First-principles data

## copper in Fm-3m, P<sub>Cu</sub>
DFT-PBEsol results
remark: this method missed its lab check
Ω<sub>rel</sub>: 1.0 Å^3
rate of change of formation energy with (111) in-plane biaxial tensile strain: -13 meV/%
formation energy change per unit tensile strain under [100] uniaxial stress: -2 meV/%

## cubic gallium monophosphide, Si<sub>i</sub>, lowest-energy state along the hop path
DFT-PBEsol results
remark: a rival form or path lies close; not checked against measurements
Ω<sub>rel</sub> for q = +2 with E<sub>F</sub> at the valence-band maximum: 21.8 Å^3
Ω<sub>rel</sub> for q = +2 with E<sub>F</sub> at the conduction-band minimum: 15.0 Å^3